First-principles data

YCr₂Mn₁₀ [Cmcm] by r2SCAN meta-GGA → NN Mn–Mn separation 2.54 Å, minimum Cr–Mn interatomic distance 2.58 Å, minimum Y–Mn interatomic distance 3.11 Å
Zr2ZnAs [Amm2] by r2SCAN meta-GGA → minimum Zn–As interatomic distance 2.54 Å, minimum Zr–Zn interatomic distance 2.72 Å
Mg₆Ir₁₁B₆ [Pmmm] by r2SCAN meta-GGA → minimum Ir–B interatomic distance 2.13 Å, NN Mg–Mg separation 2.65 Å, minimum Mg–Ir interatomic distance 2.66 Å, minimum Mg–B interatomic distance 2.67 Å
PbFe₂Cl₆ [C2/c] by r2SCAN+U+rVV10 → minimum Fe–Cl interatomic distance 2.26 Å, minimum Pb–Cl interatomic distance 2.88 Å
CaCu₂Ga₃ [P6/mmm] by r2SCAN meta-GGA → minimum Cu–Ga interatomic distance 2.54 Å, minimum Ca–Cu interatomic distance 3.07 Å
La2OI3 [C2/m] by r2SCAN+rVV10 → minimum La–O interatomic distance 2.41 Å, minimum La–I interatomic distance 3.24 Å
Ra₃PoSe₂ [P-3m1] by r2SCAN+rVV10 → minimum Ra–Se interatomic distance 3.43 Å, minimum Ra–Po interatomic distance 3.62 Å
Cs2ThUS6 [Fm-3m] by r2SCAN+rVV10 → minimum U–S interatomic distance 2.55 Å, minimum Th–S interatomic distance 2.75 Å, minimum Cs–S interatomic distance 3.75 Å
Ag₈ZnAl₄ [C2/m] by r2SCAN meta-GGA → minimum Ag–Zn interatomic distance 2.75 Å, minimum Ag–Al interatomic distance 2.77 Å
C₂₂H₂₀B₂F₈N₄ [P-1] by r2SCAN+rVV10 → minimum H–N interatomic distance 1.03 Å, minimum C–H interatomic distance 1.08 Å, minimum C–N interatomic distance 1.33 Å, minimum B–F interatomic distance 1.40 Å
LaYIr2B2N2 [P4mm] by r2SCAN meta-GGA → minimum B–N interatomic distance 1.49 Å, minimum Ir–B interatomic distance 2.19 Å, minimum Y–N interatomic distance 2.35 Å, minimum La–N interatomic distance 2.41 Å
Li₃P₇ [P2₁2₁2₁] by r2SCAN meta-GGA → NN P–P separation 2.14 Å, minimum Li–P interatomic distance 2.51 Å
MnAu₆In [P4/mmm] by r2SCAN meta-GGA → NN Au–Au separation 2.87 Å, minimum Mn–Au interatomic distance 2.87 Å, minimum Au–In interatomic distance 2.94 Å
Y₈Ge₅Te [I-4] by r2SCAN meta-GGA → minimum Y–Ge interatomic distance 2.87 Å, minimum Y–Te interatomic distance 3.06 Å
TiTa₄Fe₅ [P4/mmm] by r2SCAN meta-GGA → minimum Ta–Fe interatomic distance 2.62 Å, minimum Ti–Fe interatomic distance 2.62 Å
Pt₂IrTe₆ [C2/m] by r2SCAN+rVV10 → minimum Ir–Te interatomic distance 2.64 Å, minimum Pt–Te interatomic distance 2.68 Å
TbCr₂Si₂ [I4/mmm] by r2SCAN meta-GGA → NN Si–Si separation 2.39 Å, minimum Cr–Si interatomic distance 2.48 Å, minimum Tb–Si interatomic distance 3.06 Å
BaCoAs2 [Fmm2] by r2SCAN meta-GGA → minimum Co–As interatomic distance 2.35 Å, NN As–As separation 2.47 Å, minimum Ba–As interatomic distance 3.32 Å
Fe(BF₄)₃ [P6₃/m] by r2SCAN+U+rVV10 → minimum B–F interatomic distance 1.32 Å, minimum Fe–F interatomic distance 1.99 Å
Ba3Ga2As4 [C2/c] by r2SCAN+rVV10 → minimum Ga–As interatomic distance 2.50 Å, minimum Ba–As interatomic distance 3.23 Å
Zr₂V₃Rh [R-3m] by r2SCAN meta-GGA → NN V–V separation 2.59 Å, minimum V–Rh interatomic distance 2.60 Å, minimum Zr–Rh interatomic distance 3.04 Å
YSc [Cm] by r2SCAN meta-GGA → minimum Y–Sc interatomic distance 3.28 Å, NN Sc–Sc separation 3.29 Å
NiPd₂Cu₃ [P4/mmm] by r2SCAN meta-GGA → minimum Ni–Cu interatomic distance 2.44 Å, minimum Pd–Cu interatomic distance 2.58 Å
SrLa₂Ni₄Ga₂ [C2/m] by r2SCAN meta-GGA → minimum Ni–Ga interatomic distance 2.39 Å, minimum Sr–Ni interatomic distance 2.92 Å, minimum La–Ni interatomic distance 2.94 Å